Simulation summary

tetragonal Lu<sub>2</sub>Au<sub>2</sub>In (P4/mbm)
functional: r2SCAN meta-GGA
remark: not checked against measurements; the lattice has imaginary phonons at 295 K in one or more functionals
PDOS_Lu-s(E<sub>F</sub>)/ΣPDOS(E<sub>F</sub>): 6 %
PDOS_Lu-p(E<sub>F</sub>)/ΣPDOS(E<sub>F</sub>): 3 %
Lu d-orbital share of the PDOS at E<sub>F</sub>: 56 %
PDOS_Au-s(E<sub>F</sub>)/ΣPDOS(E<sub>F</sub>): 2 %
PDOS_Au-p(E<sub>F</sub>)/ΣPDOS(E<sub>F</sub>): 8 %
Au d-orbital share of the PDOS at E<sub>F</sub>: 6 %